DFT results

formula  system  functional  remark  intensity-weighted harmonic frequency ΣI_iω_i/ΣI_i [cm-1]  anharmonic frequency (Morse estimate) [cm-1]  harmonic wavenumber after deuteration (H → D) [cm-1]
hydroxylated α-Al2O3(0001) surface with 15.3 bridging OH groups per nm²  band of the symmetric C-H stretch of CH3 bonded to C (2 modes per cell) at the reacting site after the step O-H* + Hf(MeCp)2Me(OMe) → O-Hf(MeCp)2(OMe)* + CH4, 1.4 nm² cell  r2SCAN+rVV10  such values missed their lab check in r2SCAN+rVV10; the product may have lower forms  2998  2867  2156